First-principles data

| crystal | symmetry | measured | functional | birefringence δ | refractive index n |
|---|---|---|---|---|---|
| AlBrSe | Pmn2$_{1}$, no. 31 | - | r2SCAN, of the electrons alone | 0.155 | 2.002 |
| Tl3InCl4 | Im-3m | - | r2SCAN, of the electrons alone | 0.000 | 2.346 |
| B$_{3}$BiS$_{6}$ | P$\bar{6}$c2, no. 188 | - | r2SCAN, of the electrons alone, at long wavelengths | 0.141 | 2.391 |
| ordered Na$_{0.5}$Li$_{0.5}$RaF$_{3}$ | P4/mmm, no. 123 | - | r2SCAN, of the electrons alone, at long wavelengths | 0.000 | 1.579 |
| Sn$_{2}$Te$_{5}$ThTl$_{2}$ | C2/m, no. 12 | - | r2SCAN, of the electrons alone, at long wavelengths | 0.381 | 3.929 |
| BiI$_{4}$KO$_{12}$ | Pnc2, no. 30 | - | r2SCAN, of the electrons alone, at long wavelengths | 0.041 | 2.103 |
| zircon-type ScVO4 | I41/amd | - | r2SCAN, of the electrons alone, at long wavelengths | 0.186 | 2.161 |
| palladium selenite | P2$_{1}$/m, no. 11 | - | r2SCAN, of the electrons alone | 0.403 | 2.195 |
| NaPF6 | Fm-3m | - | r2SCAN, of the electrons alone, at long wavelengths | 0.000 | 1.289 |
| CuSe$_{2}$TeThTl | Cmcm, no. 63 | - | r2SCAN, of the electrons alone, at long wavelengths | 0.312 | 2.820 |
| CdZnTe2 | R3m | - | r2SCAN, of the electrons alone, at long wavelengths | 0.020 | 2.783 |
| Hf(CN2)2 | C2/m | - | r2SCAN, of the electrons alone | 0.991 | 2.153 |
| lithium rhodanide | C2/m, no. 12 | - | r2SCAN, of the electrons alone, at long wavelengths | 0.440 | 1.702 |
| PPdS$_{4}$Tl | I4/mcm, no. 140 | - | r2SCAN, of the electrons alone, at long wavelengths | 0.513 | 2.366 |
| LiBiSe2 | I41/amd | - | r2SCAN, of the electrons alone, at long wavelengths | 1.926 | 4.669 |
| gallium oxychloride | Pca2$_{1}$, no. 29 | - | r2SCAN, of the electrons alone | 0.066 | 1.692 |
| TiO(C2O4) | Imm2 | - | r2SCAN, of the electrons alone, at long wavelengths | 0.567 | 1.829 |
| alpha-PbO2-type stannic oxide | Pbcn, no. 60 | SnO2 (P42/mnm): refractive index 2.1; SnO2 (cassiterite, P42/mnm): size of the birefringence 0.1 (single crystal, at 589 nm) | r2SCAN, of the electrons alone | 0.042 | 2.046 |
| CuGeLaTe$_{3}$ | Cmcm, no. 63 | - | r2SCAN, of the electrons alone, at long wavelengths | 0.239 | 3.992 |
| lead cyanamide | Pnma, no. 62 | - | r2SCAN, of the electrons alone, at long wavelengths | 0.662 | 2.400 |
| KI2Cl | P2/m | - | r2SCAN, of the electrons alone, at long wavelengths | 1.205 | 2.067 |
| S$_{2}$ScTl | P6$_{3}$/mmc, no. 194 | - | r2SCAN, of the electrons alone, at long wavelengths | 0.151 | 2.834 |
| LaN$_{2}$Sc | R$\bar{3}$m, no. 166 | - | r2SCAN, of the electrons alone, at long wavelengths | 0.249 | 3.542 |
| Al$_{2}$As$_{5}$CuGe$_{2}$ | C2, no. 5 | - | r2SCAN, of the electrons alone, at long wavelengths | 0.063 | 3.700 |
| cubic CsPbBr3 | Pm-3m | - | r2SCAN, of the electrons alone, at long wavelengths | 0.000 | 2.069 |
| ordered TlI$_{1.5}$Br$_{0.5}$ | P2$_{1}$/m, no. 11 | - | r2SCAN, of the electrons alone, at long wavelengths | 0.872 | 2.553 |
| paraelectric antimony sulfide iodide | - | SbSI (phase not stated): refractive index 2.7 (least principal value) | r2SCAN, of the electrons alone | 0.953 | 3.009 |
| ScSe$_{2}$Tl | R$\bar{3}$m, no. 166 | - | r2SCAN, of the electrons alone | 0.177 | 2.992 |
| Ta3O7F | Cmm2 | - | r2SCAN, of the electrons alone, at long wavelengths | 0.378 | 2.238 |
| Li$_{4}$O$_{5}$W | I4, no. 79 | - | HSE06, of the electrons alone, at long wavelengths | 0.041 | 1.909 |
| Rb$_{6}$Te$_{4}$Zn | P6$_{3}$mc, no. 186 | - | r2SCAN, of the electrons alone, at long wavelengths | 0.027 | 1.992 |
| Au$_{3}$Na$_{2}$P$_{2}$Rb | R$\bar{3}$m, no. 166 | - | r2SCAN, of the electrons alone, at long wavelengths | 1.350 | 3.487 |